Simulation summary

formula  method  remark  result
O/Ru(0001) system after a total O2 exposure of 100 L at T = 300 K  the mean of r2SCAN and BEEF-vdW  -  differential O adsorption energy at the final coverage -1.92 eV; mean Ead of atomic oxygen -2.33 eV
reaction in which GaCl inserts into the bond between H3Si and AsH2  CCSD(T) at the basis limit  -  entrance-channel well depth 14.76 kJ mol⁻¹; insertion barrier ΔE‡ 134.60 kJ mol⁻¹; energy of reaction -36.97 kJ mol⁻¹
O2 on Pt(111) subjected to +2% strain in the presence of 1/4 ML of O adatoms  the mean of r2SCAN and BEEF-vdW  -  O2 dissociation activation energy Ea 0.29 eV; dissociative adsorption energy of O2 -1.35 eV; work function of the surface without the incoming O2 5.88 eV
oxygen on a monolayer of Re on Cu on Re(0001)  r2SCAN (VASP, free layers: 3, k points: 12, layers: 6)  -  oxygen adsorption energy (θ = 1/4 ML) -3.76 eV; out-of-plane O vibration frequency at 1/4 monolayer 525 cm⁻¹
adsorbed oxygen on a single-layer Re skin on Os(0001) (slab strained by +3%)  r2SCAN (VASP, free layers: 3, k points: 12, layers: 7)  -  oxygen adsorption energy (θ = 1/4 ML) -3.87 eV; work function at 1/4 ML relative to the clean surface -0.09 eV
chemisorbed O on 1 ML Rh/Ru(0001) after dosing 1000 L of O2 at 250 K  the mean of r2SCAN and BEEF-vdW  a bulk oxide is more stable  differential O adsorption energy at the final coverage -1.01 eV; mean Ead of atomic oxygen -1.65 eV
Σ13(134) GB in Ir with C_i (site 3) + F_Ir (roomy site) + N_Ir (tight site)  r2SCAN (our DFT code, on a learned potential's structure, grain ang: 11.5, mesh ang: 24)  -  segregation energy normalised per defect -1.39 eV; interfacial energy of the grain boundary 0.11 J m⁻²
a (11-22) grain boundary in Ru with S in hole 2  r²SCAN  -  segregation energy normalised per defect 0.0600 eV; interfacial energy of the grain boundary 0.83 J m⁻²; excess free volume 0.867 Å; specific GB resistivity γ 0.756 fΩ m²
Σ11(332) GB in molybdenum  LDA (CP2K, on a learned potential's structure, mesh ang: 28, transmission mesh ang: 130)  -  specific GB resistivity γ 0.865 fΩ m²
Al-for-Si substitution at plane 3, site 1 (4-fold coordinated by Si) in a-Ti0.50Si0.50-on-Si contact sample 11  r2SCAN (VASP, relaxed)  -  energy change on segregation from the bulk -0.66 eV; ΦBn shift 0.250 eV; volume increase due to the dopant 1.25 Å3
a-Ti0.62(Si,Ge)0.38/Si0.5Ge0.5 contact sample #1 with Si-site P (plane 1, site #3, neighbors 2 × Ti, 1 × Ge, 2 × Si)  r2SCAN (VASP, relaxed, k points: 4)  -  energy change on segregation from the bulk -1.26 eV; ΦBn shift -0.162 eV; volume increase due to the dopant -2.76 Å3
a (10-11) grain boundary in Ru with C in hole 2 and N in hole 3  LDA (VASP, on a learned potential's structure, mesh ang: 32)  -  segregation energy normalised per defect -0.66 eV; interfacial energy of the grain boundary -0.98 J m⁻²
C jump across Si(II)-O-Si(IV) bridge no. 2 (bond angle 128°) in model A of the SiO2/Si(110) interface at a strain of -0.1%  HSE  -  Em 1.03 eV
Σ13(320) boundary of Mo with C and S co-segregated to the spacious and compact substitutional sites, respectively  r²SCAN  -  segregation energy normalised per defect -1.90 eV; interfacial energy of the grain boundary 0.26 J m⁻²; excess free volume 0.844 Å; specific GB resistivity γ 1.044 fΩ m²
oxygen on a monolayer of Ir on Pt on Os(0001)  r2SCAN (VASP, four layers)  -  oxygen adsorption energy (θ = 1/4 ML) -2.21 eV
P-doped a-Ni0.50Si0.50/Si contact sample 2 (dopant on Si site 3, layer 1, coordination: 2 Ni + 2 Si)  r2SCAN (VASP, unrelaxed, k points: 4)  -  energy change on segregation from the bulk -0.55 eV; ΦBn shift -0.267 eV
B-doped a-Ti0.50Si0.50/Si contact sample 16 (dopant on Si site 2, layer 2, coordination: 1 Ti + 3 Si)  r2SCAN (VASP, relaxed, k points: 4)  -  energy change on segregation from the bulk -0.48 eV; ΦBn shift 0.126 eV; volume increase due to the dopant -13.0 Å3
oxygen adsorbed on Re(0001) strained by -2%  r2SCAN (our DFT code, free layers: 2, k points: 12, layers: 4)  -  oxygen adsorption energy (θ = 1/4 ML) -3.67 eV; work function at 1/4 ML relative to the clean surface 0.03 eV
O-doped Ru (11-24) GB (interstitial site 2)  LDA (VASP, on a learned potential's structure, mesh ang: 32)  -  segregation energy normalised per defect -1.51 eV
reaction in which SiHCl inserts into the bond between H3Si and NH2  ωB97M-V (PySCF, def2-TZVPD, basis: def2-QZVPPD)  -  energy of reaction -192.29 kJ mol⁻¹
Σ11(332) tungsten grain boundary co-doped with boron and oxygen at interstitial positions 2 and 3 respectively and with silicon substituting on its largest-volume host site  LDA (CP2K, on a learned potential's structure, grid ry: 600, mesh ang: 28, transmission mesh ang: 130)  -  specific GB resistivity γ 1.549 fΩ m²
Co Σ5(100) twist GB + F_i (site 3) + N_Co (loose site) + B_Co (tight site)  PET-OMATPES (a learned potential)  -  segregation energy normalised per defect -1.32 eV; excess free volume 0.984 Å
a-Ti0.62(Si,Ge)0.38/Si0.5Ge0.5 contact sample #2 with Si-site As (plane 2, site #3, neighbors 1 × Ti, 2 × Ge, 2 × Si)  r2SCAN (our DFT code, on VASP's structure)  -  energy change on segregation from the bulk -0.84 eV; ΦBn shift -0.039 eV
oxygen on a monolayer of Pd on Os on Ru(0001)  BEEF-vdW (Quantum ESPRESSO, free layers: 2, k points: 12, layers: 4)  -  oxygen adsorption energy (θ = 1/4 ML) -0.65 eV; out-of-plane O vibration frequency at 1/4 monolayer 449 cm⁻¹
oxygen adsorbed on Co(0001) strained by +2%  r2SCAN (VASP)  -  oxygen adsorption energy (θ = 1/4 ML) -2.89 eV; ΔE_ads(O, 1/4 → 1/2 ML) -2.14 eV; ΔE_ads(O, 1/2 → 1 ML) -1.33 eV
a Σ17(223) grain boundary in Ir with H in hole 2 and C in hole 3 and N for its roomy atom and P for its tight atom  LDA (VASP, on a learned potential's structure, mesh ang: 21, spin orbit: True)  -  segregation energy normalised per defect -0.98 eV
wide sample 3 of an amorphous Ti0.50(Si,Ge)0.50 contact to Si0.5Ge0.5 with S inserted in a void within the film (site 1, next to 1 Ti, 3 Ge and 3 Si)  r²SCAN  -  volume increase due to the dopant 10.2 Å3; remaining energy difference once the dopant is removed 0.63 eV; unrecovered volume change after removing the dopant (magnitude) 2.7 Å3
C-for-Ge substitution at plane 2, site 3 (1 Ge + 3 Si coordination) in a-Ti0.33(Si,Ge)0.67-on-Si0.5Ge0.5 contact sample 1  r²SCAN  -  volume increase due to the dopant -17.4 Å3; remaining energy difference once the dopant is removed 0.00079 eV; unrecovered volume change after removing the dopant (magnitude) 0.17 Å3
W Σ3(112) GB (3× cell, F_i at site 1, Si_i at site 3, S_W at the compressed site)  r2SCAN (our DFT code, on a learned potential's structure, grain ang: 15, mesh ang: 24, relaxed ang: 11)  -  segregation energy normalised per defect -0.3 eV
Σ17(223) GB in Cu with O occupying interstitial position 1  r²SCAN  -  segregation energy normalised per defect -1.03 eV; interfacial energy of the grain boundary 0.0900 J m⁻²; excess free volume 0.359 Å; specific GB resistivity γ 0.474 fΩ m²
Ru (10-12) GB with C_i (site 1) + S_Ru (loose site)  r2SCAN (CP2K, on a learned potential's structure, mesh ang: 28, transmission mesh ang: 130)  -  specific GB resistivity γ 0.839 fΩ m²
oxygen on two atomic layers of platinum supported on the (111) face of palladium  r2SCAN (VASP, free layers: 2, k points: 18, layers: 4)  -  oxygen adsorption energy (θ = 1/4 ML) -1.13 eV